First-principles data

Compound & Space group & Theory & Result \\
\hline
AcBGa$_{2}$O$_{6}$ & C2/c & r²SCAN & field gradient Vzz (B) -0.25 ×10²¹ V/m²; field gradient's asymmetry (B) 0.59; quadrupole coupling size (B) 0.241 MHz; highest NQR line (B) 0.127 MHz \\
Tl2UGeS4 & P2/m & r²SCAN+rVV10 & field gradient Vzz (Ge) 1.39 ×10²¹ V/m²; field gradient's asymmetry (Ge) 0.57; quadrupole coupling size (Ge) 6.61 MHz; highest NQR line (Ge) 1.07 MHz \\
F$_{5}$GaMg & C222$_{1}$ & r²SCAN & field gradient Vzz (Mg) -0.69 ×10²¹ V/m²; field gradient's asymmetry (Mg) 0.73; quadrupole coupling size (Mg) 3.33 MHz; highest NQR line (Mg) 0.921 MHz; field gradient Vzz (Ga) -5.95 ×10²¹ V/m²; field gradient's asymmetry (Ga) 0.24 \\
TiFePt3 & C2/c & r²SCAN & field gradient Vzz (Ti) -1.53 ×10²¹ V/m²; field gradient's asymmetry (Ti) 0.03; quadrupole coupling size (Ti) 9.14 MHz; highest NQR line (Ti) 1.96 MHz; field gradient Vzz (Fe) -3.95 ×10²¹ V/m²; field gradient's asymmetry (Fe) 0.44 \\
KNaAgPS4 & I-4 & r²SCAN & field gradient Vzz (S) 19.1 ×10²¹ V/m²; field gradient's asymmetry (S) 0.22; quadrupole coupling size (S) 32.1 MHz; highest NQR line (S) 16.2 MHz \\
MnPtZn$_{2}$ & Pmmn & r²SCAN & field gradient Vzz (Mn) 3.01 ×10²¹ V/m²; field gradient's asymmetry (Mn) 0.60; quadrupole coupling size (Mn) 24.0 MHz; highest NQR line (Mn) 6.78 MHz; field gradient Vzz (Zn) 1.94 ×10²¹ V/m²; field gradient's asymmetry (Zn) 0.99 \\
Sr6Ag3Zn & P21/m & r²SCAN & field gradient Vzz (Zn) -0.84 ×10²¹ V/m²; field gradient's asymmetry (Zn) 0.27; quadrupole coupling size (Zn) 2.49 MHz; highest NQR line (Zn) 0.736 MHz \\
Ra2MgPoO6 & Fm-3m & r²SCAN & field gradient Vzz (Ra) 0.00 ×10²¹ V/m²; field gradient Vzz (Mg) 0.00 ×10²¹ V/m²; field gradient Vzz (Po) 0.00 ×10²¹ V/m²; field gradient Vzz (O) 12.8 ×10²¹ V/m²; field gradient's asymmetry (O) 0.00; quadrupole coupling size (O) 7.93 MHz \\
Ac$_{4}$N$_{2}$S$_{3}$ & Pnnm & r²SCAN+rVV10 & field gradient Vzz (N) 0.87 ×10²¹ V/m²; field gradient's asymmetry (N) 0.28; quadrupole coupling size (N) 0.432 MHz; highest NQR line (N) 0.354 MHz \\
Al$_{16}$Pd$_{7}$Zr$_{6}$ & Fm$\bar{3}$m & r²SCAN & field gradient Vzz (Zr) 4.06 ×10²¹ V/m²; field gradient's asymmetry (Zr) 0.00; quadrupole coupling size (Zr) 17.3 MHz; highest NQR line (Zr) 5.19 MHz \\
La3CoIn3Ge2 & P-62m & r²SCAN & field gradient Vzz (Ge) -12.4 ×10²¹ V/m²; field gradient's asymmetry (Ge) 0.00; quadrupole coupling size (Ge) 58.6 MHz; highest NQR line (Ge) 9.77 MHz \\
C$_{3}$Ho$_{2}$Mo$_{2}$ & C2/m & r²SCAN & field gradient Vzz (Mo) -18.1 ×10²¹ V/m²; field gradient's asymmetry (Mo) 0.34; quadrupole coupling size (Mo) 9.63 MHz; highest NQR line (Mo) 2.83 MHz \\
Hf2Ni3Al9 & C2/c & r²SCAN & field gradient Vzz (Hf) -8.10 ×10²¹ V/m²; field gradient's asymmetry (Hf) 0.70; quadrupole coupling size (Hf) 660 MHz; highest NQR line (Hf) 134 MHz \\
La$_{2}$Rh$_{4}$Sb$_{3}$Sn & P$\bar{4}$m2 & r²SCAN & field gradient Vzz (La) 2.84 ×10²¹ V/m²; field gradient's asymmetry (La) 0.86; quadrupole coupling size (La) 14.2 MHz; highest NQR line (La) 2.79 MHz; field gradient Vzz (Sn) -13.4 ×10²¹ V/m²; field gradient's asymmetry (Sn) 0.00 \\
PtAuZn4 & C2/m & r²SCAN & field gradient Vzz (Zn) 2.89 ×10²¹ V/m²; field gradient's asymmetry (Zn) 0.96; quadrupole coupling size (Zn) 8.52 MHz; highest NQR line (Zn) 2.27 MHz \\
C28H32O4S2 & P-1 & r²SCAN+rVV10 & field gradient Vzz (S) 16.8 ×10²¹ V/m²; field gradient's asymmetry (S) 0.56; quadrupole coupling size (S) 28.2 MHz; highest NQR line (S) 14.8 MHz \\
GaSe$_{3}$Sn & Cmc2$_{1}$ & r²SCAN+rVV10 & field gradient Vzz (Ga) -2.98 ×10²¹ V/m²; field gradient's asymmetry (Ga) 0.77; quadrupole coupling size (Ga) 12.3 MHz; highest NQR line (Ga) 6.74 MHz; field gradient Vzz (Sn) 1.63 ×10²¹ V/m²; field gradient's asymmetry (Sn) 0.07 \\
BLa & Cmcm & r²SCAN+rVV10 & field gradient Vzz (La) 27.2 ×10²¹ V/m²; field gradient's asymmetry (La) 0.39; quadrupole coupling size (La) 135 MHz; highest NQR line (La) 28.6 MHz; field gradient Vzz (B) -1.43 ×10²¹ V/m²; field gradient's asymmetry (B) 0.07 \\
Cs2WBr6 & Fm-3m & r²SCAN+U+rVV10 & field gradient Vzz (Cs) 1.02 ×10²¹ V/m²; field gradient's asymmetry (Cs) 0.00; quadrupole coupling size (Cs) 0.085 MHz; highest NQR line (Cs) 0.018 MHz; field gradient Vzz (W) 29.8 ×10²¹ V/m²; field gradient's asymmetry (W) 0.00 \\
A15 AuZr$_{3}$ & Pm$\bar{3}$n & r²SCAN & field gradient Vzz (Zr) 11.8 ×10²¹ V/m²; field gradient's asymmetry (Zr) 0.00; quadrupole coupling size (Zr) 50.3 MHz; highest NQR line (Zr) 15.1 MHz; field gradient Vzz (Au) 0.00 ×10²¹ V/m² \\
Mn3Cr2Sb(PO4)6 & P1 & r²SCAN+U & field gradient Vzz (Sb) 2.48 ×10²¹ V/m²; field gradient's asymmetry (Sb) 0.77; quadrupole coupling size (Sb) 32.6 MHz; highest NQR line (Sb) 8.96 MHz \\
Ca$_{3}$Cu$_{4}$Ge$_{4}$ & Immm & r²SCAN & field gradient Vzz (Cu) -2.04 ×10²¹ V/m²; field gradient's asymmetry (Cu) 0.56; quadrupole coupling size (Cu) 10.8 MHz; highest NQR line (Cu) 5.69 MHz \\
KNa$_{3}$O$_{6}$Se$_{2}$ & P$\bar{3}$ & r²SCAN & field gradient Vzz (K) -3.15 ×10²¹ V/m²; field gradient's asymmetry (K) 0.00; quadrupole coupling size (K) 4.60 MHz; highest NQR line (K) 2.30 MHz; field gradient Vzz (Se) -33.7 ×10²¹ V/m²; field gradient's asymmetry (Se) 0.00 \\
Ba$_{2}$HfSe$_{6}$Zr & Fm$\bar{3}$m & r²SCAN+rVV10 & field gradient Vzz (Ba) 0.00 ×10²¹ V/m²; field gradient Vzz (Hf) 0.00 ×10²¹ V/m²; field gradient Vzz (Zr) 0.00 ×10²¹ V/m²; field gradient Vzz (Se) 2.53 ×10²¹ V/m²; field gradient's asymmetry (Se) 0.00 \\
CuLaPdY & Amm2 & r²SCAN & field gradient Vzz (La) -5.10 ×10²¹ V/m²; field gradient's asymmetry (La) 0.62; quadrupole coupling size (La) 25.4 MHz; highest NQR line (La) 5.22 MHz; field gradient Vzz (Y) 1.65 ×10²¹ V/m²; field gradient's asymmetry (Y) 0.46 \\
CuGa$_{4}$Pd$_{3}$Sr$_{2}$ & P$\bar{4}$m2 & r²SCAN & field gradient Vzz (Sr) 1.49 ×10²¹ V/m²; field gradient's asymmetry (Sr) 0.14; quadrupole coupling size (Sr) 11.0 MHz; highest NQR line (Sr) 1.83 MHz; field gradient Vzz (Cu) 3.47 ×10²¹ V/m²; field gradient's asymmetry (Cu) 0.00 \\
Cs2BeHfS4 & Fddd & r²SCAN+rVV10 & field gradient Vzz (Cs) 6.76 ×10²¹ V/m²; field gradient's asymmetry (Cs) 0.82; quadrupole coupling size (Cs) 0.561 MHz; highest NQR line (Cs) 0.112 MHz; field gradient Vzz (Be) -0.066 ×10²¹ V/m²; field gradient's asymmetry (Be) 0.02 \\
Co$_{23}$Zr$_{6}$ & Fm$\bar{3}$m & r²SCAN & field gradient Vzz (Zr) 5.70 ×10²¹ V/m²; field gradient's asymmetry (Zr) 0.00; quadrupole coupling size (Zr) 24.2 MHz; highest NQR line (Zr) 7.27 MHz \\
C$_{24}$H$_{24}$I$_{6}$N$_{12}$O$_{2}$ & P$\bar{1}$ & r²SCAN+rVV10 & field gradient Vzz (O) -11.3 ×10²¹ V/m²; field gradient's asymmetry (O) 0.11; quadrupole coupling size (O) 6.98 MHz; highest NQR line (O) 2.09 MHz \\
SrLa5Al3 & P63/mcm & r²SCAN & field gradient Vzz (Sr) 2.69 ×10²¹ V/m²; field gradient's asymmetry (Sr) 0.00; quadrupole coupling size (Sr) 19.9 MHz; highest NQR line (Sr) 3.31 MHz; field gradient Vzz (Al) -0.49 ×10²¹ V/m²; field gradient's asymmetry (Al) 0.65 \\
FeK$_{3}$Se$_{3}$ & P2$_{1}$/c & r²SCAN+rVV10 & field gradient Vzz (Fe) 3.05 ×10²¹ V/m²; field gradient's asymmetry (Fe) 0.41 \\
AgPbPr & P6$_{3}$mc & r²SCAN & field gradient Vzz (Ag) 2.77 ×10²¹ V/m²; field gradient's asymmetry (Ag) 0.00; field gradient Vzz (Pb) 13.0 ×10²¹ V/m²; field gradient's asymmetry (Pb) 0.00 \\